Q: What does r2SCAN+D3(BJ) give for Y2Pd3ZnSi4 (P-4m2) (-2% biaxial strain in the (001) plane)?
A: The near-Fermi-level density of states (DOS, window half-width ≈ 0.2 eV) is 0.281 states/eV per atom and the average in-plane stress (tensile positive) is -1.424 GPa.

Task: estimate the rVV10 result for triclinic C52H62Si2 (P-1, no. 2) (at a pressure of 1.5 GPa) (remark: doubtful: the cell isn't fully relaxed).
Answer: lowest zone-center optical phonon frequency (negative if imaginary) 31.23 cm⁻¹

Task: estimate the r2SCAN+SOC result for monoclinic SnWSSe3 (Pm, no. 6).
Answer: near-Fermi-level density of states (DOS, window half-width ≈ 0.2 eV) 0.236 states/eV per atom

Task: estimate the PET-OMAD-S (machine-learned potential) result for orthorhombic Au2Ag6Bi intermetallic (Immm, no. 71).
Answer: E_form 0.05 eV/atom

Q: What does PET-OMat-S (machine-learned potential) give for trigonal Nb2Ru7Co intermetallic (P3m1, no. 156)?
A: The K0 is 240 GPa.

Task: estimate the DFT (PBEsol) result for monoclinic ordered Sn0.375Ge0.625S (Cm, no. 8) (Cm configuration, 38% heteroatomic pairs).
Answer: E_form -0.35 eV/atom

Task: estimate the r2SCAN meta-GGA result for monoclinic K2CeAg2S4 (potassium cerium silver sulfide) (C2/m, no. 12) (-1.5% strain applied along the [001] axis).
Answer: strain-induced change in total energy 0.960 meV atom⁻¹ and uniaxial stress (tension positive) -0.724 GPa

Q: What does HSE06 hybrid DFT give for tetragonal AgNi2AlTe4 (silver nickel aluminum telluride) (I-42m, no. 121)?
A: The computed bandgap is 0.00 eV.

Q: What does r2SCAN+D3(BJ) give for Ta4ReSe10 (Cm)?
A: The near-Fermi-level density of states (DOS, window half-width ≈ 0.4 eV) is 0.397 states/eV per atom.

Q: What does HSE06 hybrid DFT give for Mn2O3 (R-3)?
A: The computed bandgap is 0.00 eV.
In experiments on Mn2O3 (ζ, perovskite, P-1), the band gap is 0.45 eV (direct).

Q: What does HSE06 hybrid DFT give for tetragonal Co3Cu5 intermetallic (P4/mmm, no. 123) (remark: doubtful: it includes the strain energy of another functional's geometry)?
A: The E_form is 0.06 eV/atom.

Task: estimate the DFT (PBEsol) result for trigonal Al6P2AsSb3 (P3m1, no. 156).
Answer: computed bandgap 0.16 eV

Task: estimate the DFT (PBEsol) result for rhombohedral CsCrTe2 (cesium chromium telluride) (R3m, no. 160) (under biaxial strain of -1% in the (0001) plane).
Answer: atomic volume 30.7 Å³ per atom

Task: estimate the r2SCANh result for rhombohedral ZnGaAsS (R3m, no. 160) (under biaxial strain of +0.8% in the (0001) plane).
Answer: computed Eg (direct) 1.915 eV

Q: What does DFT (PBEsol) give for Ca3NdPd4 (P4/mmm)?
A: The magnetic moment is 0.43 μ_B/atom.

Task: estimate the DFT (PBEsol) result for monoclinic Sr2Mo2CP2 (C2/m, no. 12) (under biaxial strain of +1% in the (100) plane).
Answer: computed bandgap 0.00 eV